DFT results

We ran r²SCAN on melt-quenched amorphous SiZrBaOxNy (Si:Zr:Ba = 66:22:12, O:N = 34:66) (remark: a learned potential made the glass) and found that its static dielectric constant is 12.8. We ran r²SCAN on melt-quenched amorphous Y₀.₆₂Nb₀.₂₂La₀.₁₆O₁.₇₂ (remark: a learned potential made the glass) and found that its static dielectric constant is 21.1. When amorphous La57Ti27Hf11Ta5 oxide is calculated with r²SCAN (remark: a learned potential made the glass), the static dielectric constant is 24.3. When amorphous Si17S66Se17 is calculated with r²SCAN (remark: a learned potential made the glass), the static dielectric constant is 4.83. When melt-quenched amorphous SiOxNy (O:N = 85:15) is calculated with r²SCAN (remark: a learned potential made the glass), the static dielectric constant is 4.49. We ran r²SCAN on melt-quenched amorphous Si₀.₇₇Sr₀.₂₃O₁.₇₇ (remark: a learned potential made the glass) and found that its static dielectric constant is 6.15. We ran r²SCAN on amorphous Al60B40 oxide (remark: a learned potential made the glass) and found that its static dielectric constant is 6.30. When melt-quenched amorphous SiAlOxNy (Si:Al = 63:37, O:N = 58:42) is calculated with r²SCAN (remark: a learned potential made the glass), the static dielectric constant is 8.12. We ran r²SCAN on melt-quenched amorphous Hf₀.₄₅Ti₀.₂₄Zr₀.₂₃Al₀.₀₈O₁.₉₆ (remark: a learned potential made the glass) and found that its static dielectric constant is 20.8. We ran r²SCAN on amorphous Zn46In26Si15Mg13 oxide (remark: a learned potential made the glass) and found that its static dielectric constant is 13.2. When melt-quenched amorphous SiMgOxNy (Si:Mg = 87:13, O:N = 42:58) is calculated with r²SCAN (remark: a learned potential made the glass), the static dielectric constant is 7.25. When melt-quenched amorphous In₀.₅₈Sn₀.₂₆W₀.₁₆O₁.₈₇ is calculated with r²SCAN (remark: a learned potential made the glass), the static dielectric constant is 16.5. We ran r²SCAN on melt-quenched amorphous Sn₀.₆₁Zn₀.₂₄Si₀.₁₅O₁.₇₆ (remark: a learned potential made the glass) and found that its static dielectric constant is 13.0. When melt-quenched amorphous HfAlOxNy (Hf:Al = 53:47, O:N = 77:23) is calculated with r²SCAN (remark: a learned potential made the glass), the static dielectric constant is 16.5. When amorphous Hf68Si32 oxynitride with 22% N is calculated with r²SCAN (remark: a learned potential made the glass), the static dielectric constant is 15.1. When melt-quenched amorphous SiAlYOxNy (Si:Al:Y = 81:12:7, O:N = 34:66) is calculated with r²SCAN (remark: a learned potential made the glass), the static dielectric constant is 8.19.